Calculated properties

When gas-phase cleavage of the parent ion SnH(NH2)⁺ into the fragment ion Sn(NH2)⁺ and atomic H is calculated with ωB97M-V//ωB97X-D3(BJ) (remark: not checked against measurements), the dissociation energy (T = 0 K) is 0.79 eV.

We ran DD-PBE0 on HSE06 geometries on an Y interstitial in diamond cubic Si (Fd-3m) (q = +1, S = 1, approx. C3v) (remark: the ground state is unsure) and found that its sum of Si atomic spin populations is 1.71 electrons and its sum of Y atomic spin populations is 0.29 electrons.

We ran ωB97M-V//ωB97X-D3(BJ) on the Ta(OH) + F channel of gas-phase TaF(OH) dissociation (remark: not checked against measurements; a ground state's spin is unsure) and found that its D_0 is 6.53 eV.

When C_Ir in Ir(111) (site depth 2.2 Å) (off-site relaxation of C) is calculated with RPBE on rescaled rev-vdW-DF2 geometries (remark: the same calculation in rev-vdW-DF2 missed its lab check on pure metals), the energy cost of replacing one iridium atom by carbon, relative to gaseous CH4 less 2 H2 and to solid iridium is 3.63 eV and the segregation energy relative to the equivalent site 4.4 Å below the surface (negative if this site is favored) is -0.98 eV.

When the gas-phase dissociative ionization e⁻ + GaMe(tBu) → GaMe + tBu⁺ + 2 e⁻ is calculated with CCSD(T)//ωB97X-D3(BJ) (remark: not checked against measurements), the thermochemical threshold at 0 K is 7.80 eV.

We ran ωB97M-V/SMD//B3LYP-D4 on the third transition state in the aqueous cleavage of the In-O bond of [In(OH)3-OSi(OH)3]⁻ (a cluster model of a silicate of In) by HF with H3O⁺ (3 further explicit waters, etchant at 1 mol/L, its parts already together, a path on which the metal first binds the new group; at this point: In-O breaks) and found that its bond order (Wiberg) of the In–O linkage to the departing fragment is 0.05, its IAO partial charge of the central In is 1.63 e and its partial charge on the leaving oxygen from intrinsic atomic orbital analysis is -0.90 e.

We ran DFT-PBEsol on antipolar Pbca-Hf0.5Zr0.5O2 with 12.5% of the host cations replaced by bismuth and 3.12% of the oxygen sites left vacant to compensate (zero stress, one Hf14Zr14Bi4O62 special quasirandom structure (SQS)) (remark: not checked against measurements) and found that its shortest pseudocubic lattice parameter is 5.063 Å, its middle pseudocubic lattice parameter is 5.133 Å and its maximum pseudocubic lattice parameter is 5.272 Å.

When an interlayer of chlorine (7.8 atoms/nm²) sandwiched between two (001) surfaces of B20-type CoSi (stacking from bottom to top, close-packed rows parallel) is calculated with LDA + Landauer transport (remark: the same calculation in r2SCAN missed its lab check on sharp joins of pure metals; an idealized interface; sensitive to the cell, as the crystal has few channels; its magnetic state is unsure), the RA_↑ is 130 fΩ m² and the spin-down channel area-specific resistance is 130 fΩ m².

We ran r2SCAN+rVV10 on the etch step *Rh + *F → RhF(g) (the Rh is an adatom, and takes F from the terrace) on F-covered Rh(111) (1.0 F atoms per nm² on the terrace) (A = 0.99 nm² per surface cell) (remark: r2SCAN+rVV10's magnetism here may be an artefact; the saddle may be that of another motion) and found that its Rh-F separation at the saddle point (bond formed in the reaction) is 3.40 Å, its Rh-F distance at the transition state, a bond that the reaction breaks, shorter of two is 2.79 Å, its r‡(Rh-F), longer of two cleaved bonds is 2.92 Å and its lower bound on the imaginary frequency of the first-order saddle point is 89 cm^-1.

When the 36 Ga atoms in amorphous mixed oxide of indium, gallium and zinc in the atomic proportions 1:3:2 (defect-free quenched configuration #2) is calculated with DFT-r2SCAN (remark: not checked against measurements; a learned potential made the glass), the standard deviation of the initial-state Ga 1s core-level shift across atoms is 0.20 eV, the most negative deviation of the initial-state gallium 1s binding energy from its mean is -0.45 eV and the maximum ΔEB(Ga 1s) (initial-state, relative to the atoms' mean) is 0.40 eV.

When Sn incorporated on the Al sublattice in zinc blende AlAs (q = +1, no scattering by free electrons or holes) is calculated with PBEsol (partly with r2SCAN force constants) + T-matrix and Boltzmann transport (remark: the same calculation in r2SCAN missed its lab check on dopants that give free carriers; the defect's scattering is probably a little low), the critical defect concentration for a 10% drop in κL at room temperature is 4.9e+18 cm^-3 and the critical defect concentration for a 50% drop in κL at room temperature is 8.1e+19 cm^-3.

We ran r2SCAN-D4//ωB97X-D3(BJ) on the gas-phase electron-impact dissociative ionization e + SiF2(NH3) → SiF(NH3)⁺ + F + 2e (remark: not checked against measurements) and found that its thermochemical threshold at 0 K is 12.49 eV.

We ran rev-vdW-DF2 on N in place of one Si atom in the top plane of the Si-terminated TaSi2(10-12) surface (N relaxes off the site) (remark: this method missed its lab check on pure metals) and found that its ΔE_sub (N from NH3(g) − 3/2 H2(g), Si to Si(s)) is 1.20 eV and its segregation energy relative to the equivalent site 4.2 Å below the surface (negative if this site is favored) is -1.71 eV.

When an O atom (bonded to 1 In, 1 Ga and 2 Zn; 3.02 Å from the defect) at an O vacancy holding one H (charge -1; as H on metal; the missing O was bonded to 1 In and 3 Ga; nearest metals Ga at 2.0 Å, Ga at 2.2 Å, Ga at 2.5 Å, In at 2.5 Å and In at 2.9 Å) in amorphous InGaZnO4 (a-InGaZnO4) is calculated with DFT-r2SCAN (remark: such values missed their lab check; a learned potential made the glass; metals trap two of the electrons, and in HSE06 such forms are almost never as stable as charge +1), the ¹⁷O quadrupole coupling constant (C_Q) is 3.01 MHz and the asymmetry parameter η of the electric field gradient tensor is 0.61.

We ran rev-vdW-DF2//r2SCAN+rVV10 on the etch step *NH + HBr(g) → Br (on 1 Si) + *NH-H (HBr splitting its H-Br bond; once the site has reacted with 1 HBr) on clean (0001)-oriented β-Si3N4 surface (1.50 nm² slab model) (remark: not checked against measurements; the surface is metastable, as it has a lower form) and found that its energy barrier from the adsorbed reactants to the transition state is 0.10 eV, its ETS (relative to separated reactants) is -0.72 eV and its Ea,rev is 1.14 eV.

When the reaction OH(surface) + 1/2 F2(g) → F(surface) + 1/2 O2(g) + 1/2 H2(g) on α-cristobalite SiO2(101) with 4.9 single silanols per nm², after replacing 4.9 OH per nm² by F (1.63 nm² cell) is calculated with RPBE//r2SCAN+rVV10 (remark: not checked against measurements), the integral reaction energy at this coverage, averaged from zero coverage is -0.73 eV.